Computed values

Calculations on an In atom (neighbours O at 2.02, 2.15, 2.17, 2.22 and 2.45 Å; H at 2.08 Å; nearest metal Ga at 2.97 Å; 2.08 Å from the defect) at interstitial H (charge 0; as H on metal; nearest metals Zn at 1.6 Å, In at 2.1 Å, Zn at 3.2 Å, In at 3.5 Å and Ga at 3.6 Å) in low-density a-InGaZnO4 model with ρ = 4.75 g·cm⁻³ with HSE06 on r²SCAN geometries (remark: a learned potential made the glass; the structure isn't a minimum in HSE06; this method's Ga and In couplings were 30 to 70% too small in two measured radicals; the isotropic part lacks core polarization; this form is never the stable one in HSE06) yield an isotropic hyperfine interaction with the indium-115 nucleus of -300 MHz, a principal ¹¹⁵In hyperfine coupling constant of least magnitude of -274 MHz, a ¹¹⁵In A-tensor principal value (middle by absolute value) of -309 MHz and a principal value of A(¹¹⁵In) with the largest magnitude of -318 MHz.
With DFT-r2SCAN, we obtain for an In atom (neighbours O at 2.06, 2.15, 2.15 and 2.35 Å; H at 1.86 Å; nearest metal Ga at 2.92 Å; 1.86 Å from the defect) at an O vacancy holding one H (charge 0; as H on metal; the missing O was bonded to 2 In and 1 Ga; nearest metals Zn at 1.7 Å, Ga at 1.9 Å, In at 2.4 Å, In at 2.5 Å and In at 3.8 Å) in amorphous In-Ga-Zn oxide (In:Ga:Zn = 1:2:1) (remark: not checked against measurements; a learned potential made the glass; it may ionize in a larger cell; this method's Ga and In couplings were 30 to 70% too small in two measured radicals; the isotropic part lacks core polarization; this form is never the stable one in HSE06) an isotropic hyperfine interaction with the indium-115 nucleus of 1900 MHz, a principal ¹¹⁵In hyperfine coupling constant of least magnitude of 1849 MHz, a ¹¹⁵In A-tensor principal value (middle by absolute value) of 1852 MHz and a principal value of A(¹¹⁵In) with the largest magnitude of 2000 MHz.